Calculated properties

* Ba2Fe2OSe2Cl2 (No. 139): CHGNet 0.3.0 (machine-learned potential) G_VRH 15.95 GPa, Young's modulus (Voigt–Reuss–Hill average) 43.86 GPa, elastic tensor component C11 83.08 GPa, elastic tensor component C12 66.76 GPa, elastic tensor component C13 41.67 GPa, elastic tensor component C33 69.69 GPa
* ZrNbSiGe (No. 47), +1% (100) biaxial strain: PBEsol volume per atom 17.1 Å3/atom
* Ti2TaMoGeSi (No. 6), applied [001]–[010] shear of +3.6%: r2SCAN density of electronic states g(E) within roughly 0.4 eV on either side of the Fermi level 0.657 states/eV per atom, E(ε) − E(0) 9.017 meV/atom, shear stress 4.950 GPa
* Sn4Ge2S3Te3 (No. 10): LDA (remark: doubtful: it includes the strain energy of another functional's geometry) formation energy per atom -0.21 eV atom⁻¹